Calculated properties

We ran DFT (PBE) on tetragonal ordered Mn3Sn0.5Ge0.5C in P4/mmm (+3% uniaxial deformation along [001]) and found that its ⟨ε_⊥⟩ is -0.466 %.